Simulation summary

MoO2(acac)2-exposed amorphous Ta2O5 (4.7 OH·nm⁻²) carrying O-MoO2(acac)* from reaction with O-H*, with Hacac released, H2 adsorbed, cell footprint 1.27 nm² / transition-state theory on ωB97M-V//r2SCAN+rVV10 (remark: not checked against measurements; one patch of a glass that a learned potential made; the precursor's own reaction is doubtful; the reference surface relaxed to a lower form; the slab has a lower form) / molecular desorption activation energy from the local Arrhenius slope at 250 °C: 0.04 eV / log10[k_des,mol (s⁻¹)] at 150 °C: 12.7 / log10[k_des,mol (s⁻¹)] at 250 °C: 12.9 / log10[k_des,mol (s⁻¹)] at 350 °C: 12.9 / log10[k_des,mol (s⁻¹)] at 450 °C: 12.9
bare W(110), reaction [C6H5N]H* + HfCp(NMe2)3 → [C6H5N]Hf(C5H5)(NMe2)2* + HNMe2 (HfCp(NMe2)3 = (cyclopentadienyl)tris(dimethylamido)hafnium) at a full inhibitor layer of aniline (bound by aniline → C6H6N* + ½ H2; 2.7 per nm²), 1.48 nm² cell / r2SCAN+rVV10 / Bader charge of the reacting H atom at the transition state: 0.48 e / Bader charge of the reacting Hf atom at the transition state: 2.41 e
clean CoSi2(111) surface with Si-Co-Si trilayer termination, reaction [C6H5N]H* + HfCl4 → [C6H5N]HfCl3* + HCl at a full inhibitor layer of aniline (bound by aniline → C6H6N* + H*; 3.6 per nm²), cell footprint 1.10 nm² / r2SCAN+rVV10 (remark: not checked against measurements; other bonds change too) / reaction energy between isolated reactants and isolated products: 0.61 eV
clean (0001) facet of Ru, HfCl4 adsorbed on a full inhibitor layer of acetone (bound by acetone → C3H5O* + ½ H2; 4.4 per nm²), less one molecule per cell,, cell footprint 1.57 nm² / transition-state theory on rev-vdW-DF2//r2SCAN+rVV10 (remark: not checked against measurements; with estimated vibrations) / molecular desorption activation energy from the local Arrhenius slope at 250 °C: 1.06 eV / log10[k_des,mol (s⁻¹)] at 150 °C: 4.9 / log10[k_des,mol (s⁻¹)] at 250 °C: 7.3 / log10[k_des,mol (s⁻¹)] at 350 °C: 9.0
methylated a-SiO2 (SiOCH model) with 2.8 Si-CH3 and 1.4 OH per nm², trihydrido(trimethylamine)aluminium adsorbed on a full inhibitor layer of (dimethylamino)trimethylsilane (bound by SiMe3(NMe2) + H* → SiC3H9* + C2H7N; 0.7 per nm²), cell footprint 1.45 nm² / transition-state theory on rev-vdW-DF2//r2SCAN+rVV10 (remark: not checked against measurements; one patch of a glass that a learned potential made; the slab may have a lower form; with estimated vibrations) / molecular desorption activation energy from the local Arrhenius slope at 250 °C: 0.38 eV / log10[k_des,mol (s⁻¹)] at 150 °C: 11.8 / log10[k_des,mol (s⁻¹)] at 250 °C: 12.7
amorphous Al2O3 surface bearing 7.2 OH groups per nm², reaction O-H* + MoCl5 → O-MoCl4* + HCl at a full inhibitor layer of octylphosphonic acid (bound by OctPO3H2 → OctPO3H2*; 4.5 per nm²), 1.11 nm² slab cell, gas phase at 10 Pa / transition-state theory on r2SCAN+rVV10 (remark: not checked against measurements; from a constrained structure, not a true saddle; one patch of a glass that a learned potential made; the final products' energy is unknown; the reference layer relaxed to a lower form; the slab has a lower form; with estimated vibrations) / log10(r_net / s⁻¹) per site at 250 °C, competing reactions neglected: -45.6 / log10(r_net / s⁻¹) per site at 400 °C, competing reactions neglected: -35.9 / log10(r_net / s⁻¹) per site at 550 °C, competing reactions neglected: -29.8
(0001) surface of β-Si3N4 bearing 6.0 chlorine atoms and 6.0 NH groups per square nanometer, reaction Ru(tmm)(CO)3 → Ru(tmm)(CO)2* + CO (Ru(tmm)(CO)3 = tricarbonyl(trimethylenemethane)ruthenium), 1.50 nm² slab cell, gas phase at 10 Pa / transition-state theory on optB88-vdW//r2SCAN+rVV10 (remark: r2SCAN+rVV10 missed its lab check on sticking probabilities) / log10(r_net / s⁻¹) per site at 150 °C, competing reactions neglected: -14.9 / log10(r_net / s⁻¹) per site at 250 °C, competing reactions neglected: -11.9 / log10(r_net / s⁻¹) per site at 350 °C, competing reactions neglected: -9.8 / log10(r_net / s⁻¹) per site at 450 °C, competing reactions neglected: -8.3
bare TiN(100), MoO2Cl2 adsorbed on a full inhibitor layer of 1,3-diisopropylimidazol-2-ylidene (bound by IiPr → C9H15N2* + ½ H2; 1.7 per nm²), less one molecule per cell,, 1.78 nm² cell / transition-state theory on rev-vdW-DF2//r2SCAN+rVV10 (remark: not checked against measurements; its electronic state is in doubt; with estimated vibrations) / molecular desorption activation energy from the local Arrhenius slope at 400 °C: 4.31 eV / log10[k_des,mol (s⁻¹)] at 250 °C: -22.5 / log10[k_des,mol (s⁻¹)] at 400 °C: -13.2 / log10[k_des,mol (s⁻¹)] at 550 °C: -7.3
bare NiAl(110) slab, reaction BuSH → SH* + C4H9* (BuSH = butanethiol), cell footprint 0.92 nm² / r2SCAN+rVV10 (remark: not checked against measurements) / annealed-surface reaction energy, separated reactants to adsorbed products: -1.29 eV
bare Mo(110), MoF6 adsorbed on a full inhibitor layer of trimethoxy(propyl)silane (bound by Si(nPr)(OMe)3 → SiC5H13O2* + CH2O* + ½ H2; 2.0 per nm²), 1.54 nm² cell / r2SCAN+rVV10 (remark: it binds more strongly between the inhibitors; the adsorbed precursor is ionized, so this holds only at about one per cell) / shortest distance from the molecule's F to an inhibitor's H: 2.16 Å / height of the precursor Mo atom above the topmost heavy atom of the undisturbed layer: 0.1 Å / net Bader charge of the adsorbed molecule: -0.97 e
a-HfO2 (6.7 OH/nm²) bearing O-Ru(C6H6)(chd·H)* formed by O-H* + Ru(C6H6)(chd) → O-Ru(C6H6)(chd·H)*, reaction Ru(C6H6)(chd·H)* + H2 → Ru(chd·H)(H2)* + C6H6 (with the co-reactant's H-H bond parted), cell footprint 1.19 nm² / ωB97M-V//r2SCAN+rVV10 (remark: not checked against measurements; a structure isn't fully relaxed; one patch of a glass that a learned potential made) / reaction energy to the adsorbed products, relative to the separated reactants: -0.45 eV / reaction energy between isolated reactants and isolated products: 0.45 eV / byproduct desorption energy, E_des: 0.90 eV
bare Co(0001), reaction C5H7O2* + H2 → Hacac + H* at a full inhibitor layer of acetylacetone (enol) (bound by Hacac → C5H7O2* + ½ H2; 2.7 per nm²), 1.47 nm² cell, gas at 10 Pa / transition-state theory on r2SCAN+rVV10 (remark: this method missed its lab check on layers' densities and losses; the loss may only thin the layer) / log10(r_net / s⁻¹) per site at 150 °C, competing reactions neglected: -10.9 / log10(r_net / s⁻¹) per site at 250 °C, competing reactions neglected: -8.3 / log10(r_net / s⁻¹) per site at 350 °C, competing reactions neglected: -6.5 / log10(r_net / s⁻¹) per site at 450 °C, competing reactions neglected: -5.2
clean (111) facet of Rh, tetrakis(dimethylamido)hafnium adsorbed on a full inhibitor layer of aniline (bound by aniline → C6H6N* + ½ H2; 3.0 per nm²), less one molecule per cell,, cell footprint 0.99 nm² / transition-state theory on r2SCAN+rVV10 (remark: not checked against measurements; r2SCAN+rVV10's magnetism here may be an artefact; with estimated vibrations) / molecular desorption activation energy from the local Arrhenius slope at 250 °C: 1.50 eV / log10(A_des / s⁻¹) for molecular desorption at 250 °C: 23.7 / log10[k_des,mol (s⁻¹)] at 150 °C: 5.8 / log10[k_des,mol (s⁻¹)] at 250 °C: 9.2 / log10[k_des,mol (s⁻¹)] at 350 °C: 11.5
amorphous TiO2 surface bearing 4.1 OH groups per nm², HfCl4 adsorbed on a full inhibitor layer of trimethoxy(propyl)silane (bound by Si(nPr)(OMe)3 + H* → SiC5H13O2* + CH4O; 2.0 per nm²), cell footprint 1.46 nm² / transition-state theory on r2SCAN+rVV10 (remark: not checked against measurements; it binds more strongly between the inhibitors; one patch of a glass that a learned potential made; with estimated vibrations) / log10(A_des / s⁻¹) for molecular desorption at 250 °C: 17.8 / log10[k_des,mol (s⁻¹)] at 150 °C: -0.1 / log10[k_des,mol (s⁻¹)] at 250 °C: 3.4 / log10[k_des,mol (s⁻¹)] at 350 °C: 5.7
amorphous WO3 with 4.1 OH per nm² (a model of tungsten's native oxide), carrying the product of O-H* + Mo(cht)(CO)3 → O-Mo(CO)3(cht·H)*, H2 adsorbed, cell footprint 1.46 nm² / r2SCAN+rVV10 (remark: not checked against measurements; one patch of a glass that a learned potential made; the precursor's own reaction is doubtful) / energy change on adsorption of the intact molecule (negative if bound): -0.10 eV
AlN(0001), with NH2 on three in four of the top Al atoms and NH3 on the rest, carrying the product of N-H* + Ru(acac)2(CO)2 → N-Ru(acac)(CO)2* + Hacac, H2 adsorbed, 1.00 nm² cell / HSE06-D3(BJ)//r2SCAN+rVV10 (remark: not checked against measurements; the polar slab has an unscreened field; the precursor's own reaction is doubtful) / energy change on adsorption of the intact molecule (negative if bound): -0.08 eV
native oxide of molybdenum, modeled as amorphous MoO3 with 4.1 OH per nm², tricarbonyl(trimethylenemethane)ruthenium adsorbed on a full inhibitor layer of butylphosphonic acid (bound by BuPO3H2 + OH* → PC4H10O3* + H2O; 3.4 per nm²), less one molecule per cell,, 1.46 nm² slab cell, gas phase at 10 Pa / transition-state theory on HSE06-D3(BJ)//r2SCAN+rVV10 (remark: not checked against measurements; a structure isn't fully relaxed; one patch of a glass that a learned potential made; the reference layer relaxed to a lower form; with estimated vibrations) / log10 of the equilibrium fractional coverage by the intact molecule at 250 °C, ignoring reactions: -8.7
bare Cu(111), reaction Ru(chd)(CO)3 → Ru(chd)(CO)2* + CO* (Ru(chd)(CO)3 = tricarbonyl(1,3-cyclohexadiene)ruthenium) at a full inhibitor layer of butanethiol (bound by BuSH → C4H9S* + ½ H2; 6.1 per nm²), less one molecule per cell,, 1.48 nm² cell, gas at 10 Pa / transition-state theory on r2SCAN+rVV10 (remark: not checked against measurements; with estimated vibrations) / log10 A (s⁻¹), reaction from the adsorbed state, 250 °C: 12.5 / log10 of the rate constant from the adsorbed state in s⁻¹ at 250 °C: -10.4
bare Pt(111), HfCl4 adsorbed on a full inhibitor layer of pyridine (bound by pyridine → C5H4N* + ½ H2; 4.2 per nm²), less one molecule per cell,, 1.67 nm² cell, gas at 10 Pa / transition-state theory on rev-vdW-DF2//r2SCAN+rVV10 (remark: not checked against measurements; it binds more strongly between the inhibitors; rates may be too high at low temperature; with estimated vibrations) / log10 of the equilibrium fractional coverage by the intact molecule at 250 °C, ignoring reactions: -7.0
hydroxylated monoclinic ZrO2(-111), with 4.5 bridging OH per nm², tricarbonyl(trimethylenemethane)ruthenium adsorbed on a full inhibitor layer of ethanol (bound by EtOH + OH* → C2H5O* + H2O; 4.5 per nm²), 1.33 nm² cell, gas at 10 Pa / transition-state theory on HSE06-D3(BJ)//r2SCAN+rVV10 (remark: not checked against measurements; with estimated vibrations) / log10 of the equilibrium fractional coverage by the intact molecule at 250 °C, ignoring reactions: -8.5
bare Mo(110) versus hydroxylated hexagonal La2O3(0001), with 10.0 OH per nm², initial uptake of MoO2Cl2 with no inhibitor, precursor at 10 Pa / transition-state theory on rev-vdW-DF2//r2SCAN+rVV10 (no better than guessing on published processes) (remark: this method missed its lab check on sticking probabilities; first steps on ideal surfaces, not a film's selectivity; the limits are for a further step that takes 1 s or no time; the slab has a lower form; this approach missed its lab check on selectivity; uptake on La2O3 may be too high; uptake on Mo(110) may be too high) / lower limit of log10 of the uptake-rate ratio Mo(110)/La2O3 at 550 °C: 0.0 / upper limit of the log10 uptake-rate ratio Mo(110)/La2O3 at 550 °C: 2.6
OH/H-terminated Si(100)-(2×1) (one of each per dimer, all OH on the same side of the dimer row), reaction Si-H* + Ru(dmbd)(CO)3 → Si-Ru(CO)3(dmbd·H)* (Ru(dmbd)(CO)3 = tricarbonyl(2,3-dimethylbutadiene)ruthenium), cell footprint 1.18 nm² / rev-vdW-DF2//r2SCAN+rVV10 (remark: r2SCAN+rVV10 missed its lab check on barriers; the saddle may be that of another motion) / surface reaction barrier starting from the adsorbed state: 1.42 eV / saddle-point energy relative to the isolated reactants: 0.79 eV
OH-terminated disordered RuO2 layer on Ru(0001) at 3.8 OH/nm², modelling native ruthenium oxide, reaction O-H* + HfCpCl3 → O-Hf(C5H5)Cl2* + HCl (HfCpCl3 = trichloro(cyclopentadienyl)hafnium), cell footprint 1.57 nm² / r2SCAN+rVV10 (remark: not checked against measurements; a structure isn't fully relaxed; one patch of a glass that a learned potential made; other bonds change too) / reaction energy to the adsorbed products, relative to the separated reactants: -0.69 eV / byproduct desorption energy, E_des: 0.04 eV